Simulation summary

RPBE//r2SCAN+rVV10 gives the etch step *ZrF2 + *O + HF(g) + HF(g) → *ZrF2-F + *O-H + HF(g) (HF splitting its H-F bond over ZrF2 and O, with a second HF as the proton's relay) on fluorinated monoclinic ZrO2(001), with 7.5 bridging F per nm² (cell area 1.07 nm²) (remark: not checked against measurements; no saddle was found; the barrier from the intact adsorbed state is unknown) an effective barrier (largest energy rise from an earlier to a later state along the pathway, including desorption) of 0.31 eV. RPBE//rev-vdW-DF2 predicts that the reaction Ti(CH3CH(CH3)O)4* → Ti(CH3CH(CH3)O)3* + CH3CH(CH3)O* on Si-terminated C54-TiSi2(111) precovered with 7.7 CH3 per nm² (1.82 nm² cell) (remark: the surface itself rearranges; the layer rearranges into a higher form than its reference, and a lower one may exist; a lower path, on which other bonds change too, may exist) has a saddle-point energy with respect to the gaseous reactant of 5.55 eV. HSE06 on r2SCAN+rVV10 geometries predicts that polar orthorhombic (Pca21) HfO2 with Ba on 6.25% of the cation sites and compensating vacancies on 3.12% of the O sites ((111) film at -2% biaxial strain, one quasi-random Hf30Ba2O62 cell, uniform polarization reversal with oxygen crossing the cation planes, through Pbcm) has a calculated bandgap (at the transition state) of 5.15 eV. DD-RSH-CAM predicts that Ge on In's site in InAl3P4 [P-43m] (an ordered alloy) has a Ge–P nearest-neighbour bond length for charge +1 of 2.36 Å, a germanium displacement from the lattice site in the +1 charge state of 0.02 Å, a Ge–P nearest-neighbour bond length for charge 0 of 2.41 Å and a germanium displacement from the lattice site in the 0 charge state of 0.02 Å. r2SCAN+rVV10//rev-vdW-DF2 predicts that CH3C adsorbed on Ir(100) (supercell area of 1.19 nm²) (remark: at best metastable in rev-vdW-DF2; a forced packing, past saturation) has an E_form per adsorbate (mean, 11.8 nm⁻², reference states CH4(g), H2(g)) of 2.01 eV. harmonic transition-state theory on rev-vdW-DF2 gives the splitting of surface-bound SiH4 into adsorbed SiH3 and one hydrogen adatom on the silicon-terminated (112) face of tetragonal MoSi2 precovered with 16.9 fluorine atoms per square nanometer (supercell area of 1.24 nm²) (remark: this method missed its lab check on clean surfaces' barriers; the layer has a lower arrangement that the search missed; the surface itself rearranges; the layer rearranges into a higher form than its reference, and a lower one may exist; may include a further rebuilding of the surface) a log10 of the reactive sticking coefficient at 300 °C, neglecting site blocking by the layer of -15.8. harmonic transition-state theory on r2SCAN+rVV10//rev-vdW-DF2 gives the reaction NbCl5* + H* → NbCl4* + HCl* on Si-terminated NbSi2(10-12) precovered with 9.8 H per nm² (1.53 nm² cell) (remark: the same calculation in rev-vdW-DF2 missed its lab check on clean surfaces' barriers; the surface itself rearranges; the layer rearranges into a higher form than its reference, and a lower one may exist; may be too fast, as any rise to the separated fragments isn't counted) a lg(kf/s⁻¹) at 200 °C, site-normalised, unit coverages of -4.4, a lg(kf/s⁻¹) at 300 °C, site-normalised, unit coverages of -1.2 and a lg(kf/s⁻¹) at 400 °C, site-normalised, unit coverages of 1.0. r²SCAN gives an O atom (bonded to 3 Ga; 2.73 Å from the defect) at an O vacancy (charge 0; the missing O was bonded to 2 Ga and 1 Zn; nearest metals Ga at 1.6 Å, Ga at 1.7 Å, Zn at 2.7 Å, Ga at 3.4 Å and Zn at 3.5 Å) in amorphous multicomponent oxide with In, Ga and Zn cations in a mole ratio of 2:3:1 (remark: not checked against measurements; a learned potential made the glass; with the core hole its sign may differ) an O 1s binding energy shift without final-state effects, relative to the O average in the defect-free film of 0.21 eV and an O 1s binding energy shift without final-state effects, relative to the same atom in the absence of the defect of -0.08 eV. r2SCAN+rVV10 predicts that the reaction O-H* + Ta(OEt)5 → O-Ta(OEt)4* + EtOH (first ligand exchange) on α-cristobalite SiO2(101) slab with 4.9 single Si–OH groups per square nanometer of surface (cell area 1.63 nm²) (remark: this method missed its lab check on barriers; the path ends above the lowest product, and the step's own rise may be far lower) has an effective barrier with desorption included (largest climb from any state to a later one along the reaction path) of 1.17 eV. DD-PBE0 on HSE06 geometries gives B on Ga's site next to P on N's site in wurtzite GaN [P63mc] (charge +1, spin 1/2, about Cs symmetry, nucleus: N with 1 B at 1.58 Å and 3 Ga at 2.00 to 2.09 Å, 2.87 Å from the atom with the most spin) (remark: this charge is never the stable one) a ¹⁴N Fermi contact hyperfine constant of 8.91 MHz, a ¹⁴N anisotropic hyperfine constant b (A∥ = a + 2b) of 5.08 MHz, a ¹⁴N quadrupole coupling constant e²qQ/h of -1.05 MHz and a N↑ − N↓ in the atom's Voronoi cell of 0.096 electrons. r2SCAN+rVV10 predicts that W(CO)6 adsorbed on bare monoclinic HfO2(001) (coverage 0.95 per nm², intact) (remark: not checked against measurements; the surface is metastable, as it has a lower form; a bond of the surface opens) has an adsorption energy (negative if bound) of -2.34 eV. HSE06 gives interstitial Ni in GaAlSb2 [P-4m2] (an ordered alloy) a Ni–Sb nearest-neighbour bond length for charge +1 of 2.56 Å and a Ni–Ga nearest-neighbour bond length for charge 0 of 2.47 Å. HSE06 gives interstitial molecular O2 in amorphous gallium zinc oxide (Ga:Zn = 5:1) (adjacent to a void, where the charge 0 state is a triplet O2 molecule with no metal bound to either O) (remark: a learned potential made the glass; not checked against measurements, and a related check on crystals missed; one site in one model) a transition level (0/−2) below Ec of 0.96 eV, an acceptor level (0/−1) below Ec of 0.82 eV and a double acceptor level (−1/−2) below Ec of 1.11 eV. rev-vdW-DF2 gives an adatom of hydrogen on the (100)-oriented copper surface (adsorbate density 15.4 H nm⁻² (9/cell), lowest-energy position of the weakest-bound atom, remaining adsorbates on the surface) a H local vibrational mode (LVM) frequency, lowest of three, host frozen of 528 1/cm, a H vib. freq. (fixed host, 2nd highest of 3 modes) of 727 1/cm and a wavenumber ν̃ of the highest of three localised hydrogen vibrations in a static lattice of 728 1/cm. B2GP-PLYP-D3(BJ)//ωB97X-D3(BJ) gives the gas-phase dissociative ionization e⁻ + MgCp(OtBu) → MgCp + OtBu⁺ (rearranged) + 2 e⁻ (remark: not checked against measurements) a thermochemical onset at 0 K of 10.03 eV. r2SCAN + SOC gives La3Rh4Ge4 [Immm] (r2SCAN structure, axes a < b < c) a ballistic-limit conductance per cross-sectional area, current crossing the (001) plane of 0.173 ×10¹⁵ S/m², a ballistic-limit conductance per cross-sectional area, current crossing the (100) plane of 0.388 ×10¹⁵ S/m², a ballistic-limit conductance per cross-sectional area, current crossing the (010) plane of 0.344 ×10¹⁵ S/m², a ballistic-limit conductance per cross-sectional area, current crossing the (110) plane of 0.363 ×10¹⁵ S/m², a ballistic-limit conductance per cross-sectional area, current crossing the (101) plane of 0.386 ×10¹⁵ S/m² and a ballistic-limit conductance per cross-sectional area, current crossing the (011) plane of 0.341 ×10¹⁵ S/m². r2SCAN+rVV10 gives a single platinum atom on the (110) face of aluminum (remark: the adatom is metastable, as it's lower once it enters or rearranges the surface) an energy change on exchange with a surface atom of -0.333 eV. transition-state theory on RPBE with r2SCAN+rVV10's prefactor gives an individual F atom on an uncovered ZrN(100) substrate (remark: the same calculation in r2SCAN+rVV10 missed its lab check on barriers; the program warned about an electronic state) an adatom hop rate per path along the easy diffusion direction at 25 °C of 13 s⁻¹, an adatom hop rate per path along the easy diffusion direction at 100 °C of 2500 s⁻¹, an adatom hop rate per path along the easy diffusion direction at 250 °C of 940000 s⁻¹ and an adatom hop rate per path along the easy diffusion direction at 400 °C of 2.6e+07 s⁻¹. r²SCAN gives an O atom (of a hydroxyl; neighbours Ga at 1.90 Å (which has 4 O), Ga at 1.95 Å (5 O); H at 1.002 Å; 1.0 Å from the defect) at interstitial H (charge +1; as a hydroxyl; nearest metals Ga at 2.2 Å, Ga at 2.4 Å, Ga at 2.5 Å, In at 2.9 Å and Ga at 3.3 Å) in amorphous In-Ga oxide (In:Ga = 1:2) (remark: not checked against measurements; a learned potential made the glass; without the cell's charged background, about 0.2 eV higher per unit of positive charge; with the core hole its sign may differ) an O 1s binding energy shift without final-state effects, relative to the O average in the defect-free film of 0.75 eV and an O 1s binding energy shift without final-state effects, relative to the same atom in the absence of the defect of 0.86 eV. PBE0-D3(BJ) predicts that the gas-phase reaction In(NMe2)3 + NH3 → In(NH2)(NMe2)2 + HNMe2 (remark: not checked against measurements) has an entropy of reaction at 298 K and 1 bar of 52 J/(mol K). r2SCAN with half a core hole predicts that an O atom (neighbours Zn at 1.91 Å (which has 4 O), Zn at 1.93 Å (4 O), In at 2.06 Å (5 O)) in amorphous multicomponent oxide with In, Ga and Zn cations in a mole ratio of 1:1:2 (melt-quench model no. 7, without defects, 1 eV smearing, energy calibration from the experimental ZnO peak position) (remark: not checked against measurements; a learned potential made the glass) has a maximum cross-section σ_max of the 1st of 4 O K-edge absorption peaks of 1.13 Mb, a peak absorption cross section at the oxygen K edge (2nd peak out of 4) of 0.76 Mb, an O K-edge XANES peak cross-section (peak 3 of 4) of 0.56 Mb and an oxygen K-edge X-ray absorption cross section at peak 4 of 4 of 0.58 Mb. r2SCAN+rVV10 with PBEsol's Born charges and ε∞ gives perovskite-phase BaZrO3 with La occupying 1 of the Ba sites and N occupying 1 of the O sites in 8 formula units (lowest-energy config. found, stress = 0, SG C2, pseudocubic a ≤ b ≤ c, single domain, 0 K, const. strain) (remark: this method missed its lab check; a very soft mode makes the permittivity uncertain along one axis; functionals disagree on whether it's polar) an average static dielectric constant of 59.5, a static dielectric constant along a of 62.9, a static permittivity εb of 62.9 and a static dielectric constant along c of 52.6. ωB97M-V/SMD//B3LYP-D4 gives the aqueous cleavage of the Ga-As bond of Ga(OH)2(H2O)-AsH2 (a cluster model of GaAs) by H3PO4 (6 further explicit waters, etchant at 1 mol/L, a path on which the metal first binds the new group) (remark: this method missed its lab check; in ωB97M-V/SMD it lies below a neighboring minimum, so is no barrier from that side; the vibrations don't confirm a saddle; includes the metal's uptake of water; the metal may hold too few waters) a Gibbs free energy of TS3 (Ga-As bond cleavage) relative to the separated reactants at 25 °C of -7.6 kJ/mol. r²SCAN predicts that Ag_i diffusion in W2N [I41/amd] has a net Bader charge of the Ag atom in the transition state of -0.28 e, a μ(Ag) at the transition state of 0 μB, a relaxation volume at the saddle point of 27.1 Å3, a shortest Ag-W interatomic distance at the saddle point of 2.32 Å and a shortest Ag-N interatomic distance at the saddle point of 2.44 Å. ωB97X-D3(BJ) predicts that the product complex of the gas-phase protolysis Ir(OH)2F4 + H2O → Ir(OH)3F3 + HF (quartet) has a ΔS with respect to the free reactants at 298 K and 1 bar of -146.7 J/(mol K), a sum of Hirshfeld atomic charges Σq over the fragment from reactant 1 of -0.17 e and a summed atomic spin populations Σρ_spin of the reactant 1 fragment of 2.63. r2SCAN+rVV10 gives the reaction Si-H + H2S → Si-SH + H2 of one molecule with one Si-H bond in hydrogenated amorphous silicon, with 10% H (modelled as H12Si108) (at one 1.49 Å bond picked as typical, with the attacked Si bonded to 1 H and 3 Si, and the leaving H to 1 Si, in the product) (remark: a learned potential made the glass) a r(Si_attacked–S_molecule) of 2.12 Å. HSE06+D3(BJ) gives an O dangling bond (backed by one Hf) with added H near the interface of amorphous HfO2 on monolayer WS2 (depth in a-HfO2 = 2.0 Å, relative to interface 1) (remark: one site in one model; a lower structure may be missing; not checked against measurements) an energy of the passivation reaction with H2 molecules as the atom reservoir, Fermi level at the mid-gap of monolayer WS2, exothermic < 0 of -2.43 eV. GGA-PBEsol predicts that FeCo [Pm-3m] (sheared along [001] on (110), cell otherwise free to relax) (remark: past the first instability in PBEsol) has a lowest phonon frequency at 21% shear strain (small-supercell wavevectors, translational modes excluded, negative if imaginary) of -2.44 THz. ωB97X-D3(BJ) gives the reactant adduct in the vapor-phase protolysis step In(CH3O)2(CH3) + CH3OH → In(CH3O)3 + CH4 (singlet spin state) a H–C separation for the bond created by the reaction of 4.02 Å and a Mayer bond order of the H–C bond formed in the reaction of 0.00. r²SCAN predicts that gallium substituting for carbon (Ga_C) in Ta2C [P-3m1] (rich limits from the elemental reference phases or the onset of spontaneous vacancy formation, neglecting secondary compound phases) (remark: not checked against measurements) has a Ga impurity formation energy in the Ta-rich limit, referenced to bulk Ga of 3.51 eV and a Ga impurity formation energy in the C-rich limit, referenced to bulk Ga of 5.71 eV. HSE06 gives an oxygen–tin defect pair (O_As–Sn_Ga) in GaAs (charge +1, spin 1/2, about C3v symmetry, nucleus: As with 4 Ga at 2.45 to 2.46 Å, 6.26 Å from the atom with the most spin, mean of 3 alike) (remark: this charge is never the stable one; the isotropic part lacks core polarization; in a test radical the isotropic part was over 25% off the all-electron value) an A_iso(⁷⁵As) of 22.4 MHz and a b(⁷⁵As) (anisotropic hf term, A∥ = a + 2b) of 7.75 MHz. rev-vdW-DF2 gives a parallel bilayer of MoS2 sliding from AbA BcB to AbA CaC stacking (under a vertical pressure of 4 GPa, sites lettered from the bottom, anions in capitals) (remark: not checked against measurements; this method probably binds layers somewhat too strongly) a barrier to relative in-plane translation of the layers of 39.53 meV per unit cell and an interlayer sliding barrier per unit area of 4.561 meV/Å^2.